DFT results

formula	space group	theory	remark	highest phonon wavenumber at q = 0 (without LO–TO splitting) [cm^-1]
SnZrSe2Te2	C2/m	PBEsol	without LO-TO splitting	222